First-principles data

| crystal | space group | theory | remark | result |
|---|---|---|---|---|
| PrCd(100)/SrMg2As2(0001) stack, coincidence cell 2 | - | r²SCAN+rVV10 | - | shortest distance across 3.04 Å; interface dipole 0.510 eV |
| Nb2O5(001)/BeO(11-20) stack | - | r²SCAN+rVV10 | - | work of separation 1.45 J/m²; shortest distance across 1.58 Å; interface dipole 0.429 eV |
| rhombohedral ZnGaPS | R3m | r²SCAN+rVV10 | - | density 4.16 g/cm³; energy above competing phases 25 meV/atom; cohesive energy 3.55 eV/atom |
| Bi2Se3(0001)/Ge(111) stack | - | r²SCAN+rVV10 | - | shortest distance across 2.54 Å |
| CrB(010)/InGaP2(100) [zincblende (110)] stack | - | r²SCAN+rVV10 | - | shortest distance across 2.15 Å; interface dipole -0.249 eV |
| Pt(111)/MoN(11-20) stack, coincidence cell 2 | - | r²SCAN+rVV10 | - | work of separation 3.87 J/m²; shortest distance across 2.09 Å; contact potential 1.67 eV |
| KTa0.75Nb0.25O3/PbHfO3 heterojunction on KTa0.75Nb0.25O3(001) | - | a dielectric-dependent hybrid+SOC | - | hole barrier from the first layer into the second -0.816 eV; calculated first layer's gap 3.45 eV; calculated second layer's gap 3.05 eV |
| Pt2Si3(0001)/Ge(111) stack | - | r²SCAN+rVV10 | this method failed a lab check: work of separation | work of separation 2.39 J/m² |
| F-43m LiZnN(110) on Fm-3m ZrO2(110) | - | r²SCAN+rVV10 with HSE06 band edges | - | valence offset (film less substrate) 1.90 eV; conduction offset (film less substrate) -1.19 eV |
| Sr3GaN3(10-11)/SnO2(110) stack | - | r²SCAN+rVV10 | - | work of separation 1.62 J/m²; shortest distance across 2.07 Å; interface dipole -3.77 eV |
| Ti(10-11)/CdCN2(01-12) stack | - | r²SCAN+rVV10 | this method failed a lab check: work of separation | work of separation 3.08 J/m² |
| CdCl2 on WSe2 | - | r²SCAN+rVV10 with HSE06 band edges | this method failed a lab check: barrier for holes | hole barrier from the lower sheet into the upper 3.70 eV |
| DyH2(111)/CaCO3(10-14) stack | - | r²SCAN+rVV10 | - | shortest distance across 2.29 Å; interface dipole 0.829 eV |
| Pm-3m RbGeI3(100) on Fm-3m SrS(100) | - | r²SCAN+rVV10 | - | work of separation 0.342 J/m²; shortest distance across 2.53 Å; interface dipole 1.84 eV |
| Pd(111)/LiAlGe(110) stack | - | r²SCAN+rVV10 | - | shortest distance across 2.34 Å; interface dipole 1.62 eV |
| Ga on a ZnTe(001) substrate | - | DFT-r2SCAN | - | interface energy 0.455 J/m² |
| BiTi8O7(010) contact to SrNb2O6(011) | - | r²SCAN+rVV10 with HSE06 band edges | this method failed a lab check: a barrier's change between two metals on one substrate | electron barrier 0.644 eV; hole barrier 3.87 eV |
| AlOF | Pmmn | G₀W₀@r²SCAN | - | calculated least direct gap by G0W0 with spin-orbit coupling 9.71 eV; calculated excess of the least direct gap over the band gap by G0W0 with spin-orbit coupling 0.00 eV |
| InGaSb2(112) [zincblende (110)]/hexagonal MoTe2(0001) stack | - | r²SCAN+rVV10 | - | work of separation 0.237 J/m²; shortest distance across 3.67 Å; interface dipole -0.00817 eV |
| monoclinic Y4HfN5 | C2/m | DFT-r2SCAN | - | energy of formation -1.98 eV/atom |
| LiPd(10-11)/LaRh2(111) stack | - | r²SCAN+rVV10 | - | work of separation 2.59 J/m²; shortest distance across 2.53 Å; contact potential 0.678 eV |
| YH2(111)/hexagonal GaN(0001)A stack | - | r²SCAN+rVV10 | this method failed a lab check: work of separation | work of separation 2.70 J/m² |
| NbB2(11-20) contact to Ca2GeO4(100) | - | r²SCAN+rVV10 with HSE06 band edges | this method failed a lab check: a barrier's change between two metals on one substrate | electron barrier 1.30 eV; hole barrier 4.15 eV |
| CuAlSe2(110)/LuNiSb(110) | - | r²SCAN+rVV10 with HSE06 band edges | - | valence offset (film less substrate) -1.11 eV; conduction offset (film less substrate) 0.853 eV |